compound	symmetry	case	method	result
LaBaO2Br	I4mm, #107	same cell size and shape as LaPbO2Br	SevenNet-l3i5+D3(BJ) (machine-learned potential)	isotropic shear modulus μ (Hill approximation) 19.30 GPa; E_Hill 50.96 GPa; c11 98.75 GPa; c12 48.38 GPa; c13 29.03 GPa; c33 50.02 GPa
MgHgSn2As4	I-4, #82	-	MACE-MPA-0 (machine-learned potential)	isotropic shear modulus μ (Hill approximation) 13.01 GPa; E_Hill 35.71 GPa; c11 59.61 GPa; c12 42.47 GPa; c13 40.35 GPa; c33 54.16 GPa
CoPSe	P213, #198	same cell size and shape as CoPS	PET-OMAD-S (machine-learned potential)	isotropic shear modulus μ (Hill approximation) 127.3 GPa; E_Hill 323.4 GPa; c11 454.6 GPa; c12 124.1 GPa; c44 106.8 GPa; Hill-averaged Poisson ratio 0.270
VNi2Si3	I-42d, #122	-	SevenNet-l3i5 (machine-learned potential)	isotropic shear modulus μ (Hill approximation) 36.81 GPa; E_Hill 103.7 GPa; highest Gamma-point phonon wavenumber of the calculated cell 427.8 cm^-1; energy relative to the P-4m2 ordering -6.235 meV per atom; Hill-averaged Poisson ratio 0.408; polycrystalline longitudinal sound velocity 6.723 km/s